Simulation summary

With PBE0-D3(BJ), we obtain for the gas-phase reaction Fe(C2Me2)(CO)4 → Fe(C2Me2)(CO)3 + CO (C2Me2: 2-butyne) (remark: this method missed its lab check) a bond dissociation energy at 298 K (as an enthalpy) of 76.5 kJ mol⁻¹ and a ΔS_rxn at 298 K and 1 bar of 164 J/(mol K).
Calculations on the aqueous conversion of [Cu(C3H10N2)(H2O)3]²⁺ (square pyramidal, doublet, ligand bound by 2 amine N) to [Cu(C3H10N2)(H2O)4]²⁺ (octahedral, doublet, ligand bound by 2 amine N) (balanced by liquid water; ligand, in any protonation state: 1,3-diaminopropane) with PBE0-D3(BJ)/SMD//B3LYP-D4 with no outer waters (remark: not checked against measurements; a structure keeps a stray imaginary mode) yield a ΔG° at 25 °C of 2.4 kJ mol⁻¹.
Calculations on rutile-phase TiO2 (epitaxial (001) film, 0% misfit strain, P42/mnm phase, ideal rutile frame with a ≤ b) with DFT (LDA) (remark: the same calculation in r2SCAN+rVV10 missed its lab check; r2SCAN+rVV10 missed a lab check of how strain shifts anatase's soft mode; undoped rutile TiO2 comes out much too soft) yield a soft TO mode frequency for E ∥ a of 129 cm⁻¹, a soft-mode wavenumber along b of 129 cm⁻¹, a polar soft-mode frequency ωSM along c of 123 cm⁻¹, a ratio of the soft-mode dielectric strength to the ionic permittivity along a of 0.97, a Δε_soft/ε_ion along b of 0.97 and a proportion of the ionic dielectric response along c arising from the soft phonon of 1.
Calculations on Co(CH2CHCH2)(ad) + H(ad) → Co(ad) + CH3CHCH2(ad) on Co/Si-terminated CoSi(100) with harmonic transition-state theory on RPBE//rev-vdW-DF2 (remark: the saddle is only one stage's, and another may be higher; DFT didn't follow the whole path; the saddle is mainly another motion than the bond's breaking) yield a log10 of the forward rate constant in s⁻¹ at 200 °C, per site at unit coverages of 3.5, a log10 of the forward rate constant in s⁻¹ at 300 °C, per site at unit coverages of 5.2, a log10 of the forward rate constant in s⁻¹ at 400 °C, per site at unit coverages of 6.3 and a log10(k_rev/s⁻¹) at 300 °C, per site at unit coverages of 8.2.
With r2SCAN-D4//ωB97X-D3(BJ), we obtain for gaseous W(NtBu)2(NMe2)2 (name: bis(tert-butylimido)bis(dimethylamido)tungsten (BTBMW)) (remark: not checked against measurements) a first vertical ionization energy of 6.68 eV, an adiabatic ionization energy of 6.72 eV, an electron affinity E(optimized neutral) − E(optimized anion) of 0.01 eV and an anion VDE of 0.97 eV.
With r2SCAN ΔSCF on r2SCAN+rVV10 geometries, we obtain for a surface Ir atom (bonded to 9 Ir, and to 2 C of the adsorbate; 1.1 Å below the adsorbate-free surface's top heavy atom; one of 2 alike) beside intact adsorbed benzene on Ir(111), with a quarter layer of O in fcc hollows (2×2) (coverage 0.98 per nm²) (remark: its lab check passed, but had no case like this; a bond of the surface opens) an EB(Ir 4f7/2) (EF = 0, calibrated to one experimental line) of 60.70 eV, a ΔBE(Ir 4f7/2) vs. the substrate peak of -0.11 eV, an initial-state term of ΔEB(Ir 4f7/2) relative to the substrate line of -0.27 eV and a ΔBE_final(Ir 4f7/2) vs. substrate peak of 0.16 eV.
Calculations on F_O in a-InGaZnO4 (cooling rate 270 K/ps) (site: O, original first shell: 3 Zn at 1.89/1.95/2.10 Å + 1 In at 2.17 Å) with DFT (r2SCAN) (remark: a learned potential made the glass; not checked against measurements; one site in one model; includes a lasting rearrangement of the glass) yield a (+/−) charge transition level below the CBM of -0.33 eV.
Calculations on V (space group Im-3m) with RPBE + Boltzmann transport (remark: the mean free path is too short for Boltzmann transport to be reliable) yield a resistivity due to electron-phonon scattering at 295 K of 25.7 μΩ cm, a resistivity due to electron-phonon scattering at 373 K of 32.9 μΩ cm and a resistivity due to electron-phonon scattering at 673 K of 58.5 μΩ cm.